| formula | symmetry | system | theory | site-averaged isomer shift δIS (rel. to InSb) [mm/s] |
|---|---|---|---|---|
| trigonal EuMg5Sb4 | P-3m1 | 121Sb Mössbauer spectrum | r²SCAN+rVV10 | 1.42 |
| BaPd6Sb4 | P-6m2 | 121Sb Mössbauer spectrum | r2SCAN meta-GGA | 0.67 |
| monoclinic FeCoSb4 | P2/m | 121Sb Mössbauer spectrum | r2SCAN meta-GGA | -0.37 |
| monoclinic Cs4Sb2O5 | Cm | 121Sb Mössbauer spectrum | r²SCAN+rVV10 | 0.63 |
| tetragonal Ca2Pd3AgSb4 | P-4m2 | 121Sb Mössbauer spectrum | r2SCAN meta-GGA | 0.19 |
| tetragonal LaCo2Sb2 | P4/nmm | 121Sb Mössbauer spectrum | r2SCAN meta-GGA | 1.83 |
| monoclinic NaSr4Sb3O12 | P21/c | 121Sb Mössbauer spectrum | r2SCAN meta-GGA | 7.10 |
| BaCoPdSb2 | P4/nmm | 121Sb Mössbauer spectrum | r2SCAN meta-GGA | 0.39 |
| orthorhombic MnSb3 | Pnma | 121Sb Mössbauer spectrum | r2SCAN meta-GGA | -1.40 |
| triclinic CsSb2Br7 | P-1 | 121Sb Mössbauer spectrum | r²SCAN+rVV10 | -8.01 |
| tetragonal La2Rh3PdSb4 | P-4m2 | 121Sb Mössbauer spectrum | r2SCAN meta-GGA | 1.71 |
| tetragonal La4Ni3Sb8 | I-42m | 121Sb Mössbauer spectrum | r²SCAN+rVV10 | 0.06 |
| triclinic BaCaLaSbO6 | P-1 | 121Sb Mössbauer spectrum | r2SCAN meta-GGA | 7.99 |
| rhombohedral CrV6Sb3O24 | R3 | 121Sb Mössbauer spectrum | r2SCAN meta-GGA | 9.11 |
| tetragonal Ca7Sb3O2 | I4/mmm | 121Sb Mössbauer spectrum | r2SCAN meta-GGA | 1.87 |
| tetragonal Ba2MgPd3Sb4 | P-4m2 | 121Sb Mössbauer spectrum | r²SCAN+rVV10 | 0.33 |
| monoclinic AuSbSe | Pm | 121Sb Mössbauer spectrum | r2SCAN meta-GGA | -3.42 |
| monoclinic La2YSb3 | C2/m | 121Sb Mössbauer spectrum | r²SCAN+rVV10 | 1.17 |
| monoclinic Hg2Sb3Br | C2/c | 121Sb Mössbauer spectrum | r²SCAN+rVV10 | -1.54 |
| orthorhombic K2BaCaSb2 | Pmc21 | 121Sb Mössbauer spectrum | r²SCAN+rVV10 | 1.30 |
| orthorhombic Ba3PtSb2 | Pnma | 121Sb Mössbauer spectrum | r²SCAN+rVV10 | 1.12 |
| tetragonal La4YSb5 | I4/m | 121Sb Mössbauer spectrum | r²SCAN+rVV10 | 1.12 |
| orthorhombic antimony trioxide | P212121 | 121Sb Mössbauer spectrum | r2SCAN meta-GGA | -3.64 |
| orthorhombic Ba2HgSb2 | Cmc21 | 121Sb Mössbauer spectrum | r²SCAN+rVV10 | 0.40 |
| tetragonal LiLaSb2 | P4/nmm | 121Sb Mössbauer spectrum | r²SCAN+rVV10 | 0.15 |
| orthorhombic YVRh2Sb2 | Pmn21 | 121Sb Mössbauer spectrum | r2SCAN meta-GGA | 2.14 |
| trigonal InSb2Se3 | P-3m1 | 121Sb Mössbauer spectrum | r²SCAN+rVV10 | -4.90 |
| Sr5Sb3F | I4/mcm | 121Sb Mössbauer spectrum | r²SCAN+rVV10 | 1.41 |
| monoclinic Mn3Cm2Sb3O14 | C2/m | 121Sb Mössbauer spectrum | r2SCAN meta-GGA | 8.19 |
| orthorhombic Sc4Sb3P | Cmmm | 121Sb Mössbauer spectrum | r2SCAN meta-GGA | 1.22 |
| monoclinic MnSbO4 | Cm | 121Sb Mössbauer spectrum | r2SCAN meta-GGA | 7.94 |
| Sr4Sb2O | P21/m | 121Sb Mössbauer spectrum | r²SCAN+rVV10 | 1.30 |